We ran PBE0-D3(BJ)//ωB97X-D3(BJ) on the entrance-channel complex of the gas-phase MoO₂I₂ + CH₃OH → Mo(OHCH₂O)(OH)I₂ addition (S = 0) (remark: not checked against measurements) and found that its H_rel (298 K, separated reactants as zero) is -29.8 kJ/mol.
When a protonolysis intermediate (PtCl₂(CO)₂ + CH₃OH → Pt(CH₃O)Cl(CO)₂ + HCl, gas phase) (multiplicity = 1, with the newly formed Pt-O bond, the pre-existing H-O bond and no other reacting bond) is calculated with PW6B95-D3(BJ)//ωB97X-D3(BJ) (remark: not checked against measurements), the H_rel (298 K, separated reactants as zero) is 75.7 kJ/mol.
We ran ωB97M-V//ωB97X-D3(BJ) on the product complex of the gas-phase ligand exchange MoI4 + AlH(CH3)2 → MoHI3 + Al(CH3)2I (triplet) (remark: not checked against measurements) and found that its H_rel (298 K, separated reactants as zero) is -120.1 kJ/mol.
When an intermediate of the gas-phase ligand exchange TiBr4 + Al(N(CH3)2)3 → Ti(N(CH3)2)Br3 + Al(N(CH3)2)2Br (spin multiplicity 1, containing both the breaking and the forming bonds) is calculated with PW6B95-D3(BJ)//ωB97X-D3(BJ) (remark: not checked against measurements), the H_rel (298 K, separated reactants as zero) is -122.4 kJ/mol.
When the reactant complex of the gas-phase ligand exchange Al(CH3CH(CH3)O)(CH3)2 + Zn(C2H5)2 → Al(C2H5)(CH3)2 + Zn(CH3CH(CH3)O)(C2H5) (S = 0) is calculated with r²SCAN-D4//ωB97X-D3(BJ) (remark: not checked against measurements), the H_rel (298 K, separated reactants as zero) is -53.9 kJ/mol.
We ran ωB97M-V//ωB97X-D3(BJ) on the reactant-complex minimum on the gas-phase potential energy surface for the oxidative addition Rh(CH₂CHCH₂)(CO) + HCl → RhH(CH₂CHCH₂)Cl(CO) (S = 0) (remark: not checked against measurements) and found that its H_rel (298 K, separated reactants as zero) is -55.6 kJ/mol.
We ran ωB97M-V//ωB97X-D3(BJ) on the entrance-channel complex of the gas-phase TiBr₄ + N₂H₄ → Ti(NH₂NH)Br₃ + HBr protolysis (S = 0) (remark: not checked against measurements) and found that its H_rel (298 K, separated reactants as zero) is -80.8 kJ/mol.
When the gas-phase H + TiI₄ abstraction product complex before dissociation into TiI₃ and HI (calculated as a doublet) is calculated with ωB97M-V//ωB97X-D3(BJ) (remark: not checked against measurements), the H_rel (298 K, separated reactants as zero) is -138.1 kJ/mol.
When the reactant complex of the gas-phase reaction Ru(chd)(CO)2 + Si(NH2)4 → RuH(NHSi(NH2)3)(chd)(CO)2 (singlet; second reactant: a molecular model of an amino group; surface modeled: silicon nitride; chd: 1,3-cyclohexadiene) is calculated with PBE0-D3(BJ)//ωB97X-D3(BJ) (remark: not checked against measurements), the H_rel (298 K, separated reactants as zero) is -106.6 kJ/mol.
We ran ωB97M-V//ωB97X-D3(BJ) on the reactant complex of the gas-phase ligand exchange Rh(CH2CHCHCH2)Cp + Al(CH3)3 → Rh(CH2CHCHCH2)(CH3) + Al(CH3)2Cp (S = 0) (remark: not checked against measurements) and found that its H_rel (298 K, separated reactants as zero) is -44.7 kJ/mol.
We ran PBE0-D3(BJ)//ωB97X-D3(BJ) on an intermediate of the gas-phase ligand exchange Ru(EtCp)2 + AlCl3 → Ru(EtCp)Cl + Al(EtCp)Cl2 (spin multiplicity 1, containing both the breaking and the forming bonds) (remark: not checked against measurements) and found that its H_rel (298 K, separated reactants as zero) is 32.7 kJ/mol.
When an intermediate complex in the ligand exchange RhCl(CO)₂ + AlH₃ → RhH(CO)₂ + AlH₂Cl in the gas phase (spin multiplicity 1, containing both the breaking and the forming bonds) is calculated with r²SCAN-D4//ωB97X-D3(BJ) (remark: not checked against measurements), the H_rel (298 K, separated reactants as zero) is -239.4 kJ/mol.